Calculated properties

| formula | space group | system | theory | remark | result |
|---|---|---|---|---|---|
| aqueous conversion of [VO(C3H2O4)(H2O)3] (distorted octahedral, doublet, ligand bound by 2 carboxyl O) to [VO(C3H2O4)(H2O)2] (square pyramidal, doublet, ligand bound by 2 carboxyl O) | - | balanced by liquid water; ligand, in any protonation state: malonate | PBE0-D3(BJ)/SMD//B3LYP-D4 with no outer waters | not checked against measurements | standard Gibbs energy change at 25 °C -2.5 kJ/mol |
| wurtzite BeO | P63mc | Zn migration by the vacancy mechanism, path: the lowest for long-range travel within one plane, on Be's site, paired with a vacancy of Be, charge -2 | PBEsol | a rival form or path lies close; not checked against measurements | lowest principal value of the saddle's elastic dipole less the ground state's orientation average (positive if it expands the crystal) -5.5 eV; middle principal value of the saddle's elastic dipole less the ground state's orientation average (positive if it expands the crystal) -1.3 eV; highest principal value of the saddle's elastic dipole less the ground state's orientation average (positive if it expands the crystal) 5.1 eV |
| tetragonal TiPbO3 | - | substitutional Pd impurity at the Pb site (Pd_Pb) | r²SCAN with HSE06 band edges | a further charge may be stable | highest stable charge 1 e; lowest stable charge -2 e |
| AlN | - | Si–B defect pair (Si_Al–B_Al), charge 0, spin 1/2, about C1 symmetry, nucleus: N with 1 B at 1.59 Å and 3 Al at 1.90 to 1.92 Å, 1.59 Å from the atom with the most spin | HSE06 | - | principal ¹⁴N hyperfine value (smallest in size) 12.0 MHz; principal ¹⁴N hyperfine value (middle in size) 12.2 MHz; principal ¹⁴N hyperfine value (largest in size) 18.1 MHz; core-polarization part of the isotropic ¹⁴N hyperfine coupling -0.88 MHz |
| InAs (space group F-43m) doped with Sn to 1.1×10²¹ cm⁻³ (6.25% substitution of As) | - | periodic dopant array, charge state q = 0, cell fixed to the undoped r2SCAN+rVV10 lattice, no SOC | r²SCAN | the same calculation in HSE06 missed its lab check | rise of the absorption edge (undoped host with as many holes in rigid bands) 0.555 eV; optical effective mass (undoped host with as many holes in rigid bands) 0.499 m_e; unscreened plasma energy (undoped host with as many holes in rigid bands) 1.75 eV |
| (111)-oriented CoSi2 with a bare surface ending in the atomic planes Si, Co, Si | - | surface Co atom (bonded to 7 Si, and to Ti of the adsorbate; 0.6 Å below the adsorbate-free surface's top heavy atom) beside reacted TiI4 (split into I3Ti (on Co and Si) and I (on Co and Si)), coverage = 0.91/nm2 | r²SCAN+rVV10 | other products may be lower | shortest bond length Co-Si 2.21 Å; longest bond length Co-Si 2.34 Å; bond length Co-Ti (to the adsorbate) 2.67 Å |
| (K,Nb)-substituted perovskite BaTiO3 with 1 K_Ba and 1 Nb_Ti in a 8-f.u. cell | - | Cm (No. 8), single SQS cell at zero stress, a ≤ b ≤ c in the pseudocubic setting | LDA | not checked against measurements | lattice constant a 3.952 Å; lattice constant b 3.953 Å; lattice constant c 3.953 Å; volume per formula unit 61.76 Å³; mean bond angle at the anions that join octahedra 174.2 degrees; largest deviation of a cell angle from 90° 0.1 degrees |
| vapor-phase conversion of HfF4 and BCl3 into HfClF3 and BCl2F by exchange of ligands | - | - | PW6B95-D3(BJ)//ωB97X-D3(BJ) | not checked against measurements | transition-state enthalpy at 298 K (relative to the separated reactants, singlet path, step 2 of 2) -40.6 kJ/mol |